Simulation summary

formula & space group & case & method & remark & lowest zone-centre optic mode frequency (negative when imaginary) [cm⁻¹] \\
\hline
Au2CdGeS4 & I-42m & - & PET-MAD-S 1.6 (machine-learned potential) & - & -47.28 \\
rhombohedral CdB$_{2}$GeO$_{6}$ & R-3, rhombohedral & - & MACE-MPA-0 (machine-learned potential) & - & 134.2 \\
tetragonal TiAl$_{8}$ & I4/mmm, tetragonal & - & optPBE-vdW & - & 100.7 \\
orthorhombic SrMg$_{2}$Cd$_{6}$ & Immm, orthorhombic & - & MACE-MPA-0 (machine-learned potential) & - & 43.00 \\
C8H7BrO2 & P-1 & at 8 GPa & rVV10 & - & 72.80 \\
HfZrS$_{2}$Te$_{2}$ & - & 2D sheet, uniaxial ΔL/L$_{0}$ = +0.5% along the in-plane direction orthogonal to a shortest lattice vector & CHGNet 0.3.0 (machine-learned potential) & - & -33.60 \\
TiRhPtCu & Pmmm & - & DFT (PBEsol) & - & 127.7 \\
cubic perovskite NaNbO$_{3}$ & - & at 8 GPa & HSE06 hybrid DFT & doubtful & -167.2 \\
B6NP5 & Pmm2 & - & PET-MAD-S 1.6 (machine-learned potential) & - & 209.6 \\
Mn2CrSiS6 & R3 & - & SevenNet-0 (machine-learned potential) & - & 76.10 \\
hexagonal CdMoF$_{6}$ & P6$_{3}$/mmc, hexagonal & - & PET-OMat-S (machine-learned potential) & - & -107.8 \\
trigonal RbZnInCl$_{6}$ & P312, trigonal & - & optPBE-vdW & - & 54.57 \\
monoclinic ZrTaFe$_{7}$ & Cm, monoclinic & - & MACE-MPA-0 (machine-learned potential) & - & 84.04 \\
tetragonal Ba$_{2}$CoAgN & P4/mmm, tetragonal & - & MACE-MPA-0 (machine-learned potential) & - & 40.98 \\
orthorhombic MnFe$_{3}$P$_{4}$ & Pmm2, orthorhombic & - & r2SCAN meta-GGA & - & -166.5 \\
Sc2CoSn & P4/mmm & - & DFT-LDA & - & 93.18 \\